DFT results

La2RhSn4 [Amm2] by DFT (PBEsol) -> lowest zone-center optical phonon frequency (negative if imaginary) 44.45 cm^-1
ordered YGa0.75Al0.25 [Pmm2], neutral missing yttrium atom (next to 2 Al and 5 Ga), supercell size: 32 atoms, reference: pure elements by PET-MAD-S 1.6 (machine-learned potential) -> formation energy 3.47 eV
Au5AgGa [P4/mmm], neutral gallium-on-silver antisite defect, 28 atoms per supercell by HSE06 hybrid DFT -> density of states N(E) averaged over approximately E_F ± 0.4 eV 0.257 states/eV per atom
NiWP2(10-10) slab [P63/mmc], 8.6 Å thin film by r2SCAN meta-GGA -> average nearest-neighbor distance ⟨d_NN⟩ 2.306 angstrom, slab thickness between the outermost nuclei 7.837 angstrom, minimum atomic pair distance r_min 2.196 angstrom
NbMo3S4Se4 [P-6m2] by rVV10 -> density of states N(E) averaged over approximately E_F ± 0.4 eV 0.238 states/eV per atom, Hill shear modulus 29.89 GPa, Young's modulus E in the Hill approximation 75.41 GPa, elastic tensor component C11 169.6 GPa, elastic tensor component C12 50.79 GPa, elastic tensor component C13 13.66 GPa
Sc5Sb4S [I4/mmm], (110) surface, 5.7 Å film by r²SCAN+SOC -> density of states N(E) averaged over approximately E_F ± 0.2 eV 0.410 states/eV per atom
Cu2ZnBr4(101) slab [I-42m], 10.0 Å thin film by DFT-LDA (remark: doubtful: it includes the strain energy of another functional's geometry) -> surface energy per unit area 0.24 J/m2
Ti6InSb2 [P-62m], (10-10) surface, 18.8 Å film by DFT (PBEsol) -> density of states N(E) averaged over approximately E_F ± 0.2 eV 1.057 states/eV per atom